Simulation summary

| Formula | Space group | System | Theory | Remark | Result |
|---|---|---|---|---|---|
| Pb2Sn2CdTe5 | P3m1 | - | r²SCAN | - | hole effective mass (harmonic mean over directions) 0.555 mₑ |
| Mg3ZnO4 | Pmmm | uniaxial strain ε = -2% along [010] | GGA-PBEsol | - | computed lowest direct band-gap energy E_dir 3.559 eV |
| EuIrGe2 | R-3m | - | HSE | - | E_form -0.63 eV atom⁻¹ |
| InAuSb2 | P-4m2 | cell parameters taken from InGaSb2 | GGA-PBEsol | without LO-TO splitting | highest optical phonon frequency at Γ 167 cm^-1 |
| Ga2B3As3Sb2 | Imm2 | - | r2SCAN+D4 | - | volume per atom 18.7 Å³/atom |
| Hf4Al2Si3Ge | Cm | - | SOGGA | - | E_form -0.72 eV atom⁻¹ |
| Mg5SSe4 | Immm | - | DFT-LDA | doubtful: it includes the strain energy of another functional's geometry | E_form -1.34 eV atom⁻¹ |
| SrCo2GeP | I4mm | - | GGA-PBEsol | - | single-crystal elastic constant C33 67.81 GPa; single-crystal elastic constant C44 61.62 GPa; direction-averaged Drude plasma frequency 3.609 eV; in-plane Drude plasma frequency 3.659 eV; Drude plasma frequency for light polarized along c 3.507 eV; bulk resistivity × MFP, directional mean 15.58 10⁻¹⁶ Ω m² |
| SbGaO2S | P4mm | - | vdW-DF2 | - | m_e* 0.37 mₑ |
| La2Ru4ZnSn3 | P-4m2 | cell parameters taken from La2Ru4ZnGe3 | GGA-PBEsol | - | computed electronic band gap 0.00 eV |
| Ti2ZnSn | I4/mmm | - | rev-vdW-DF2 | - | E_form -0.31 eV atom⁻¹ |
| TaHfWMo | P4mm | - | r²SCAN | - | room-temperature resistivity 16.3 μΩ·cm |